Simulation summary

compound & case & theory & remark & wave number (harmonic) [cm-1] \\
\hline
α-quartz SiO2(0001) with 9.7 geminal silanols per nm² & band of the Si-O stretch of OH bonded to Si (the lower in wavenumber of 2 such; one mode per cell) at the reacting site after the step O-H* + SiMe3(NMe2) → O-SiMe3* + HNMe2, 1.4 nm² cell & DFT (PBEsol) & such values missed their lab check in r2SCAN+rVV10; the product may have lower forms; less sure, as it couples to atoms that were held & 946 \\